Relaxed structures from a DFT study of interstitial Pd in HfZrO4 (P21)

They can include metastable forms and reference structures, such as a clean host or a free molecule. Learned potentials proposed many of the starting structures, and made any amorphous part.

A periodic cell (Hf32O128PdZr32, charge -2), relaxed in r2SCAN:
193
Lattice="10.1016 -10.1551 -0.0009 -10.1016 -10.1551 0.0009 -10.097 0 -10.5312" pbc="T T T"
Hf -18.845 -10.26 -10.526
Hf -13.991 -15.231 -10.384
Hf -8.928 -15.15 -10.372
Hf -14.007 -10.158 -10.393
Hf -3.885 -10.15 -10.354
Hf -8.928 -10.127 -10.353
Hf -13.963 -5.043 -10.345
Hf -8.922 -5.047 -10.338
O -8.126 -2.322 -9.963
O -2.881 -11.996 -9.851
O -7.931 -6.925 -9.852
O -12.897 -11.944 -9.835
O -7.892 -11.912 -9.828
O -12.937 -6.867 -9.826
O -2.883 -6.904 -9.841
O -7.838 -16.803 -9.708
O -10.291 -13.895 -9.323
O -5.251 -13.936 -9.332
O -15.365 -8.851 -9.323
O -10.311 -8.864 -9.327
O -5.256 -8.871 -9.324
O -0.197 -8.794 -9.305
O -10.362 -3.828 -9.29
O -5.255 -3.811 -9.326
O -10.345 -16.395 -9.162
O -0.266 -11.424 -9.214
O -5.203 -16.463 -9.112
O -15.217 -11.467 -9.13
O -10.27 -11.377 -9.132
O -5.234 -11.407 -9.113
O -10.29 -6.343 -9.124
O -5.247 -6.34 -9.129
O -12.999 -14.548 -8.622
O -2.907 -14.546 -8.579
O -7.955 -14.443 -8.583
O -13.023 -9.452 -8.6
O -2.902 -9.458 -8.596
O -7.952 -9.444 -8.587
O -8.012 -4.532 -8.52
Zr -8.989 -17.57 -8.097
Zr -13.915 -12.741 -8.069
Zr -3.855 -12.678 -8.061
Zr -8.916 -12.63 -8.06
Zr -13.935 -7.563 -8.068
Zr -8.91 -7.583 -8.062
Zr -3.869 -7.595 -8.07
Zr -8.921 -2.559 -8.105
Pd 1.822 -9.902 -8.009
Zr -1.168 -10.128 -7.768
Zr -11.291 -15.17 -7.717
Zr -6.254 -15.211 -7.744
Zr -16.014 -10.202 -7.73
Zr -11.287 -10.12 -7.739
Zr -6.229 -10.127 -7.724
Zr -11.269 -5.061 -7.714
Zr -6.235 -5.067 -7.721
O -7.225 -17.032 -7.155
O -12.226 -11.999 -7.198
O -7.189 -11.968 -7.191
O -2.139 -11.985 -7.201
O -12.235 -6.92 -7.171
O -7.193 -6.942 -7.174
O -2.164 -6.879 -7.185
O -7.107 -1.995 -7.247
O -4.882 -13.951 -6.679
O -9.912 -13.926 -6.66
O -9.908 -8.865 -6.677
O -4.863 -8.877 -6.663
O -4.845 -3.818 -6.659
O -14.869 -8.844 -6.604
O 0.174 -8.821 -6.635
O -9.91 -3.799 -6.643
O -9.94 -16.451 -6.478
O -4.854 -16.485 -6.476
O -9.899 -11.392 -6.484
O -4.835 -11.41 -6.469
O 0.195 -11.391 -6.468
O -4.845 -6.339 -6.463
O -14.881 -11.447 -6.433
O -9.894 -6.336 -6.435
O -2.205 -14.472 -5.965
O -2.203 -9.396 -5.968
O -2.206 -4.309 -5.962
O -7.243 -14.498 -5.949
O -12.257 -9.44 -5.938
O -7.233 -9.423 -5.932
O 2.922 -9.445 -5.912
O -7.213 -4.401 -5.909
Hf -6.228 -17.761 -5.439
Hf -11.254 -12.665 -5.435
Hf -6.209 -12.685 -5.442
Hf -1.152 -12.684 -5.444
Hf -11.229 -7.619 -5.391
Hf -6.216 -7.604 -5.414
Hf -1.193 -7.609 -5.427
Hf -6.233 -2.552 -5.448
Hf -8.923 -15.238 -5.101
Hf -3.871 -15.237 -5.104
Hf -8.918 -10.163 -5.098
Hf -13.956 -10.123 -5.058
Hf -3.884 -10.131 -5.092
Hf 1.183 -10.127 -5.061
Hf -3.875 -5.071 -5.091
Hf -8.915 -5.113 -5.039
O -2.842 -17.038 -4.569
O -7.937 -12.018 -4.629
O -2.83 -11.934 -4.575
O 2.211 -11.93 -4.587
O -2.865 -6.877 -4.551
O 2.166 -6.925 -4.59
O -7.886 -6.936 -4.501
O -2.818 -1.764 -4.542
O -5.223 -13.954 -4.079
O -0.186 -13.958 -4.061
O -10.246 -8.898 -4.078
O -5.232 -8.853 -4.057
O -5.209 -3.767 -4.069
O -0.197 -3.81 -4.071
O -0.217 -8.875 -4.046
O 4.848 -8.861 -4.039
O -5.241 -16.484 -3.875
O -10.292 -11.439 -3.906
O -5.231 -11.405 -3.891
O -0.159 -11.406 -3.875
O 4.884 -11.395 -3.86
O -5.224 -6.303 -3.852
O -0.2 -6.345 -3.872
O -0.15 -16.516 -3.81
O 2.189 -14.452 -3.355
O -2.898 -19.568 -3.339
O -8.002 -14.655 -3.34
O -2.875 -14.558 -3.348
O -7.942 -9.619 -3.283
O 2.133 -9.456 -3.314
O -2.904 -9.444 -3.326
O -2.885 -4.359 -3.337
Zr -3.885 -17.732 -2.788
Zr -8.912 -12.745 -2.847
Zr -3.833 -12.697 -2.823
Zr 1.194 -12.665 -2.802
Zr -3.902 -7.605 -2.782
Zr 1.178 -7.591 -2.791
Zr -3.856 -2.505 -2.8
Zr -8.795 -7.715 -2.618
Zr -6.238 -15.199 -2.462
Zr -1.163 -15.25 -2.465
Zr -11.306 -10.176 -2.51
Zr -1.185 -10.144 -2.47
Zr 3.875 -10.122 -2.465
Zr -1.189 -5.076 -2.455
Zr -6.202 -4.967 -2.466
Zr -6.233 -10.288 -2.383
O -7.042 -12.393 -2.163
O -2.072 -12.027 -1.978
O 2.918 -6.962 -1.96
O -2.184 -17.034 -1.914
O 2.91 -11.968 -1.938
O -2.157 -6.92 -1.927
O -7.182 -6.649 -1.921
O -2.148 -1.847 -1.91
O -10.115 -8.9 -1.472
O -4.838 -13.982 -1.393
O 0.199 -13.962 -1.414
O -4.98 -8.874 -1.372
O 0.17 -8.875 -1.395
O 5.229 -8.864 -1.395
O -4.832 -3.759 -1.378
O 0.187 -3.825 -1.394
O -9.848 -11.459 -1.3
O -4.639 -11.47 -1.304
O -4.861 -16.497 -1.213
O 0.224 -11.404 -1.199
O 5.247 -11.39 -1.207
O -4.822 -6.31 -1.193
O 0.203 -6.34 -1.193
O 0.224 -16.522 -1.15
O -7.787 -8.665 -0.857
O -2.19 -14.489 -0.686
O 2.851 -14.391 -0.69
O -2.229 -9.409 -0.705
O 2.858 -9.42 -0.687
O 7.852 -9.439 -0.696
O 2.909 -4.51 -0.676
O -2.185 -4.355 -0.689
O -6.814 -10.717 -0.432
Hf -1.189 -17.797 -0.176
Hf -6.26 -12.711 -0.226
Hf -1.167 -12.678 -0.191
Hf 3.883 -12.647 -0.157
Hf -1.169 -7.602 -0.171
Hf 3.864 -7.603 -0.174
Hf -6.266 -7.507 -0.17
Hf -1.145 -2.523 -0.168

A periodic cell (Hf16O64PdZr16, charge -1, atomic moments summing to 0.9 μB), relaxed in r2SCAN with forces of up to 0.20 eV/Å left:
97
Lattice="-0.0046 0 10.5321 10.0993 0 5.2652 -0.0023 10.1551 5.266" pbc="T T T"
O 2.167 0.685 1.932
Zr 1.206 2.551 2.443
Zr 3.906 0.098 2.784
O 2.938 3.254 3.299
O 0.216 1.257 3.853
O 5.275 1.309 3.868
O 0.194 6.359 3.869
O 0.226 3.824 4.032
O 7.923 0.765 4.547
O 2.88 0.785 4.571
O 2.876 5.821 4.607
Hf 3.89 2.562 5.114
Hf 1.195 0.021 5.422
Hf 6.264 0.032 5.435
Hf 1.175 5.082 5.423
O 2.178 3.258 5.91
O 7.272 3.273 5.955
O 2.211 8.296 6.003
O 4.879 1.288 6.444
O 9.883 1.259 6.481
O 4.865 6.388 6.497
O 4.883 3.823 6.682
O 2.146 0.718 7.185
O 7.242 0.693 7.182
O 2.15 5.674 7.191
O 7.199 5.786 7.223
Zr 1.165 2.545 7.694
Zr 6.271 2.537 7.712
Zr 1.322 7.524 7.848
Zr 6.225 7.641 7.753
Zr 3.874 5.005 8.117
Zr 8.914 5.096 8.081
O 2.948 3.086 8.479
O 8.022 3.224 8.568
O 7.967 8.317 8.607
O 2.936 8.53 8.593
O 5.23 1.185 9.059
O 0.202 1.274 9.134
O 0.017 6.356 9.091
O 5.21 6.363 9.158
O 5.434 3.687 9.283
O 0.211 3.828 9.276
O 5.296 8.928 9.314
O 0.223 8.864 9.374
O 2.443 6.381 9.599
O 2.861 0.565 9.806
O 7.914 0.746 9.825
O 7.914 5.821 9.834
Hf 3.856 2.345 10.209
Hf 8.956 2.546 10.332
Hf 3.881 7.718 10.322
Hf 8.952 7.611 10.389
Hf 0.967 5.163 10.626
Hf 6.244 0.001 10.683
Hf 6.219 5.062 10.698
Pd 3.399 4.703 10.818
O 2.074 2.951 11.154
O 7.333 3.297 11.237
O 7.289 8.392 11.233
O 2.276 8.475 11.307
O 4.902 1.333 11.698
O 9.911 1.28 11.722
O 9.933 6.344 11.725
O 4.846 6.451 11.774
O 9.917 3.817 11.896
O 4.917 8.931 11.909
O 9.965 8.862 11.983
O 5.113 3.936 12.123
O 7.231 0.689 12.445
O 7.224 5.863 12.422
O 2.083 5.779 12.476
Zr 6.299 2.546 13.027
Zr 1.191 7.629 13.001
Zr 6.231 7.656 12.994
Zr 8.938 0 13.332
Zr 8.872 5.091 13.263
Zr 3.839 10.103 13.263
Zr 8.955 10.145 13.322
Zr 3.9 5.124 13.431
O 7.977 3.256 13.882
O 2.929 8.249 13.868
O 7.934 8.355 13.89
O 5.276 6.368 14.438
O 0.207 8.887 14.619
O 5.257 8.877 14.592
O 5.245 3.833 14.669
O 7.877 5.808 15.106
Hf 8.957 2.542 15.627
Hf 8.886 7.65 15.614
Hf 3.901 7.641 15.661
Hf 6.218 5.1 16
Hf 1.163 10.12 16.027
O 7.23 8.361 16.508
O 9.842 6.41 17.009
O 9.9 3.851 17.148
O 4.875 8.936 17.197
O 9.933 8.907 17.205

A periodic cell (Hf32O128PdZr32, charge +2), relaxed in r2SCAN:
193
Lattice="10.1016 -10.1551 -0.0009 -10.1016 -10.1551 0.0009 -10.097 0 -10.5312" pbc="T T T"
Hf -19.055 -10.171 -10.353
Hf -13.96 -10.188 -10.372
Hf -8.918 -10.163 -10.351
Hf -3.86 -10.148 -10.354
Hf -13.824 -5.16 -10.387
Hf -8.924 -5.079 -10.353
Hf -13.983 -15.236 -10.35
Hf -9.162 -15.179 -10.348
Pd -6.44 -15.5 -9.981
O -7.816 -16.985 -9.933
O -12.965 -11.959 -9.823
O -7.887 -11.951 -9.81
O -2.835 -11.949 -9.827
O -12.906 -6.901 -9.81
O -7.901 -6.884 -9.826
O -2.845 -6.885 -9.826
O -7.898 -1.788 -9.827
O -5.247 -13.971 -9.47
O -15.314 -8.86 -9.373
O -10.392 -13.934 -9.294
O -10.289 -8.888 -9.328
O -5.238 -8.898 -9.327
O -0.183 -8.871 -9.323
O -10.298 -3.799 -9.326
O -5.25 -3.803 -9.323
O -10.272 -16.503 -9.124
O -5.22 -11.45 -9.142
O -15.336 -11.414 -9.125
O -10.282 -11.421 -9.133
O -0.174 -11.414 -9.133
O -5.235 -6.353 -9.12
O -10.279 -6.345 -9.121
O -5.1 -16.421 -8.892
O -7.908 -19.539 -8.655
O -13.019 -14.545 -8.583
O -2.872 -14.507 -8.631
O -12.989 -9.467 -8.608
O -7.938 -9.452 -8.605
O -2.879 -9.447 -8.615
O -7.947 -4.371 -8.6
O -8.063 -14.553 -8.492
Zr -3.822 -12.692 -8.063
Zr -8.912 -7.612 -8.061
Zr -3.87 -7.607 -8.062
Zr -8.913 -2.539 -8.06
Zr -8.932 -17.769 -8.033
Zr -13.978 -12.691 -8.049
Zr -8.915 -12.682 -8.035
Zr -13.926 -7.669 -8.007
Zr -11.319 -15.217 -7.691
Zr -16.338 -10.154 -7.739
Zr -11.269 -10.156 -7.731
Zr -6.23 -10.16 -7.74
Zr -1.178 -10.144 -7.737
Zr -11.264 -5.065 -7.722
Zr -6.234 -5.076 -7.732
Zr -6.296 -15.238 -7.432
O -12.258 -11.988 -7.181
O -7.193 -12.011 -7.17
O -2.162 -11.983 -7.19
O -12.272 -6.887 -7.165
O -7.206 -6.915 -7.187
O -2.152 -6.913 -7.182
O -7.212 -1.819 -7.187
O -7.232 -17.073 -7.14
O -14.987 -8.895 -6.669
O -9.921 -8.883 -6.662
O -4.863 -8.894 -6.686
O 0.201 -8.878 -6.682
O -9.918 -3.804 -6.661
O -4.875 -3.811 -6.669
O -9.939 -13.955 -6.625
O -4.856 -13.961 -6.641
O -9.911 -16.504 -6.456
O -14.957 -11.427 -6.466
O -9.9 -11.418 -6.465
O -4.837 -11.423 -6.477
O 0.188 -11.419 -6.468
O -4.853 -6.354 -6.466
O -9.908 -6.341 -6.461
O -4.905 -16.517 -6.327
O -2.202 -14.489 -5.965
O -12.318 -9.399 -5.977
O -7.245 -9.431 -5.978
O -2.181 -9.418 -5.979
O 2.843 -9.436 -5.972
O -7.258 -4.333 -5.966
O -2.207 -4.335 -5.953
O -7.283 -14.45 -5.85
Hf -6.242 -17.819 -5.365
Hf -11.273 -12.682 -5.432
Hf -6.197 -12.655 -5.402
Hf -1.169 -12.698 -5.424
Hf -11.272 -7.614 -5.426
Hf -6.223 -7.636 -5.448
Hf -1.17 -7.628 -5.431
Hf -6.228 -2.539 -5.438
Hf -8.984 -15.237 -5.052
Hf -3.857 -15.241 -5.053
Hf -13.968 -10.177 -5.089
Hf -8.928 -10.151 -5.099
Hf -3.851 -10.161 -5.118
Hf 1.173 -10.169 -5.092
Hf -8.925 -5.079 -5.099
Hf -3.88 -5.086 -5.109
O -2.843 -11.968 -4.563
O 2.192 -11.963 -4.56
O -7.895 -6.871 -4.574
O -2.839 -6.884 -4.569
O -2.857 -1.811 -4.562
O -2.833 -17.024 -4.538
O -7.873 -11.924 -4.539
O 2.197 -6.866 -4.547
O -0.192 -13.963 -4.056
O -10.298 -8.882 -4.065
O -5.23 -8.908 -4.1
O -0.184 -8.888 -4.069
O 4.87 -8.906 -4.056
O -5.249 -3.826 -4.095
O -5.252 -13.97 -4.048
O -0.223 -3.804 -4.041
O -0.176 -16.502 -3.859
O -10.28 -11.426 -3.873
O -5.205 -11.446 -3.885
O -0.18 -11.429 -3.858
O 4.863 -11.443 -3.861
O -5.22 -6.364 -3.88
O -0.189 -6.348 -3.861
O -5.227 -16.519 -3.797
O -2.868 -9.456 -3.366
O -7.944 -9.436 -3.364
O 2.177 -9.434 -3.358
O -2.886 -19.615 -3.343
O -7.984 -14.55 -3.304
O -2.894 -14.527 -3.323
O 2.166 -14.525 -3.331
O -2.908 -4.398 -3.333
Zr -3.865 -17.772 -2.773
Zr -8.925 -12.698 -2.789
Zr -3.865 -12.703 -2.779
Zr 1.176 -12.685 -2.801
Zr -8.928 -7.617 -2.817
Zr -3.827 -7.631 -2.827
Zr 1.191 -7.611 -2.79
Zr -3.866 -2.556 -2.801
Zr -6.256 -10.23 -2.553
Zr -6.218 -5.109 -2.559
Zr -1.203 -15.236 -2.474
Zr -11.284 -10.159 -2.478
Zr -1.17 -10.145 -2.47
Zr 3.878 -10.133 -2.48
Zr -1.173 -5.071 -2.474
Zr -6.245 -15.235 -2.449
O -7.184 -6.94 -1.982
O -2.158 -17.069 -1.915
O -7.196 -12.039 -1.939
O -2.167 -11.973 -1.917
O 2.886 -11.962 -1.93
O -2.138 -6.911 -1.915
O 2.895 -6.932 -1.908
O -2.155 -1.844 -1.926
O -4.879 -8.976 -1.486
O -4.961 -3.828 -1.458
O -4.87 -13.979 -1.392
O 0.134 -13.953 -1.387
O -9.914 -8.886 -1.402
O 0.195 -8.89 -1.399
O 5.239 -8.888 -1.394
O 0.182 -3.805 -1.389
O -4.859 -16.508 -1.172
O 0.172 -16.499 -1.189
O -4.861 -11.454 -1.205
O -9.902 -11.423 -1.203
O 0.2 -11.424 -1.203
O 5.272 -11.41 -1.217
O -4.774 -6.446 -1.22
O 0.207 -6.342 -1.202
O -7.274 -9.498 -0.768
O -2.207 -14.495 -0.688
O 2.656 -14.396 -0.727
O -2.204 -9.416 -0.708
O 2.865 -9.445 -0.695
O 7.909 -9.425 -0.704
O 2.852 -4.35 -0.678
O -2.187 -4.316 -0.721
Hf -6.205 -7.841 -0.344
Hf -1.202 -17.798 -0.175
Hf -6.227 -12.705 -0.163
Hf -1.206 -12.658 -0.175
Hf 3.885 -12.575 -0.217
Hf -1.133 -7.632 -0.176
Hf 3.877 -7.625 -0.157
Hf -1.158 -2.524 -0.173

A periodic cell (Hf32O128PdZr32, charge +4), relaxed in r2SCAN:
193
Lattice="10.1016 -10.1551 -0.0009 -10.1016 -10.1551 0.0009 -10.097 0 -10.5312" pbc="T T T"
Hf -9.194 -15.201 -10.412
Hf -19.1 -10.198 -10.358
Hf -8.903 -10.156 -10.364
Hf -13.949 -10.143 -10.375
Hf -3.859 -10.131 -10.356
Hf -8.914 -5.08 -10.36
Hf -13.978 -15.218 -10.345
Hf -13.701 -5.179 -10.333
O -7.819 -16.876 -9.912
Pd -6.421 -15.444 -9.913
O -7.875 -11.952 -9.815
O -12.938 -11.902 -9.829
O -2.822 -11.921 -9.811
O -7.906 -6.88 -9.823
O -2.839 -6.869 -9.81
O -7.886 -1.765 -9.814
O -12.9 -6.903 -9.723
O -5.171 -13.955 -9.57
O -15.273 -8.811 -9.365
O -10.284 -13.924 -9.285
O -10.297 -8.891 -9.347
O -5.245 -8.889 -9.333
O -0.177 -8.872 -9.306
O -10.288 -3.799 -9.338
O -5.24 -3.777 -9.325
O -5.218 -11.451 -9.159
O -10.252 -16.491 -9.119
O -15.324 -11.378 -9.148
O -10.26 -11.413 -9.125
O -0.162 -11.412 -9.127
O -10.282 -6.349 -9.109
O -5.218 -6.335 -9.096
O -7.79 -19.375 -8.82
O -5.09 -16.321 -8.734
O -7.769 -14.636 -8.653
O -12.977 -14.495 -8.608
O -2.845 -14.485 -8.623
O -7.944 -9.456 -8.617
O -12.969 -9.442 -8.624
O -2.874 -9.425 -8.623
O -7.944 -4.374 -8.605
Zr -13.978 -12.671 -8.058
Zr -3.818 -12.683 -8.067
Zr -8.902 -7.611 -8.059
Zr -3.868 -7.605 -8.052
Zr -8.899 -2.556 -8.061
Zr -8.952 -17.763 -8.015
Zr -8.911 -12.628 -8.043
Zr -13.918 -7.676 -7.948
Zr -6.226 -10.153 -7.76
Zr -11.316 -15.215 -7.695
Zr -16.337 -10.148 -7.747
Zr -11.272 -10.149 -7.739
Zr -1.187 -10.147 -7.74
Zr -11.241 -5.064 -7.706
Zr -6.232 -5.069 -7.723
Zr -6.245 -15.306 -7.271
O -12.248 -11.975 -7.188
O -7.191 -12.002 -7.178
O -2.174 -11.967 -7.181
O -7.204 -6.912 -7.184
O -2.16 -6.891 -7.171
O -7.217 -1.786 -7.196
O -7.257 -17.087 -7.086
O -12.283 -6.846 -7.126
O -9.877 -13.975 -6.687
O -15.011 -8.91 -6.668
O -9.932 -8.885 -6.674
O -4.858 -8.905 -6.705
O 0.214 -8.89 -6.695
O -9.914 -3.804 -6.662
O -4.854 -3.815 -6.689
O -4.83 -13.971 -6.616
O -14.95 -11.426 -6.483
O -9.88 -11.428 -6.487
O -4.84 -11.433 -6.502
O 0.183 -11.422 -6.47
O -9.892 -6.344 -6.454
O -9.912 -16.506 -6.441
O -4.869 -6.362 -6.404
O -4.912 -16.562 -6.22
O -2.193 -14.482 -5.953
O -12.343 -9.355 -6.006
O -7.254 -9.407 -6.007
O -2.175 -9.403 -5.994
O 2.817 -9.443 -6.017
O -7.273 -4.296 -5.985
O -2.183 -4.33 -5.96
O -7.322 -14.399 -5.841
Hf -11.27 -12.683 -5.444
Hf -1.166 -12.703 -5.429
Hf -6.193 -12.645 -5.397
Hf -6.234 -7.655 -5.446
Hf -11.269 -7.604 -5.421
Hf -1.153 -7.631 -5.436
Hf -6.214 -2.538 -5.447
Hf -6.279 -17.87 -5.311
Hf -3.842 -10.186 -5.17
Hf -13.952 -10.182 -5.095
Hf 1.174 -10.18 -5.099
Hf -8.928 -10.149 -5.113
Hf -8.921 -5.065 -5.103
Hf -3.856 -5.092 -5.093
Hf -8.993 -15.238 -5.032
Hf -3.827 -15.236 -5.014
O -2.831 -11.965 -4.565
O 2.207 -11.945 -4.558
O -2.831 -1.787 -4.579
O -2.803 -16.994 -4.496
O -7.849 -11.886 -4.537
O -2.795 -6.888 -4.547
O -7.827 -6.796 -4.542
O 2.186 -6.844 -4.528
O -0.192 -13.958 -4.059
O -10.292 -8.885 -4.08
O -5.199 -8.929 -4.137
O -0.176 -8.894 -4.072
O 4.891 -8.925 -4.054
O -5.256 -3.863 -4.142
O -0.214 -3.795 -4.061
O -5.252 -13.967 -4.039
O -0.157 -16.495 -3.862
O 4.866 -11.456 -3.871
O -10.261 -11.423 -3.887
O -5.187 -11.442 -3.907
O -0.171 -11.425 -3.861
O -0.212 -6.353 -3.824
O -5.235 -16.529 -3.747
O -5.122 -6.394 -3.724
O -2.872 -19.602 -3.357
O -2.837 -9.476 -3.408
O -7.917 -9.4 -3.412
O 2.22 -9.378 -3.401
O -2.88 -4.343 -3.363
O -7.979 -14.548 -3.303
O -2.894 -14.504 -3.3
O 2.159 -14.492 -3.326
Zr -3.747 -7.743 -2.862
Zr -3.862 -17.767 -2.76
Zr -8.902 -12.7 -2.796
Zr -3.865 -12.678 -2.778
Zr 1.177 -12.672 -2.814
Zr -8.935 -7.625 -2.828
Zr 1.197 -7.6 -2.782
Zr -3.864 -2.555 -2.814
Zr -6.244 -10.213 -2.601
Zr -6.261 -5.124 -2.575
Zr -1.207 -15.24 -2.486
Zr -11.288 -10.163 -2.497
Zr -1.14 -10.171 -2.47
Zr 3.888 -10.129 -2.49
Zr -1.182 -5.033 -2.471
Zr -6.234 -15.211 -2.431
O -7.155 -12.06 -1.974
O -2.168 -17.057 -1.895
O -2.154 -11.966 -1.907
O 2.865 -11.932 -1.924
O -7.238 -6.986 -1.938
O 2.868 -6.89 -1.881
O -2.156 -1.817 -1.93
O -2.398 -6.696 -1.746
O -5.029 -3.778 -1.561
O -4.956 -8.818 -1.479
O 0.154 -13.956 -1.408
O -4.848 -13.94 -1.376
O -9.906 -8.894 -1.4
O 0.176 -8.885 -1.407
O 5.232 -8.873 -1.395
O 0.186 -3.806 -1.401
O -4.86 -16.487 -1.151
O 0.147 -16.517 -1.195
O -9.889 -11.433 -1.22
O -4.841 -11.373 -1.231
O 0.189 -11.422 -1.194
O 5.284 -11.384 -1.228
O 0.132 -6.349 -1.196
O -7.314 -9.63 -0.836
O -2.261 -9.318 -0.786
O -2.172 -14.494 -0.674
O 2.68 -14.439 -0.71
O 2.858 -9.421 -0.716
O 7.91 -9.417 -0.711
O -5.233 -6.198 -0.72
O 2.856 -4.321 -0.668
O -2.193 -4.223 -0.735
Hf 3.91 -12.548 -0.255
Hf -1.223 -17.809 -0.17
Hf -6.215 -12.671 -0.173
Hf -1.203 -12.669 -0.165
Hf -6.417 -7.995 -0.235
Hf 3.877 -7.605 -0.156
Hf -1.153 -2.503 -0.175
Hf -1.143 -7.629 -0.149
